{"compound": "In5GaSe3S3", "space_group": "P3m1, No. 156", "method": "rVV10", "c33 [GPa]": 39.07, "c44 [GPa]": 10.20, "VRH Poisson's ratio": 0.281}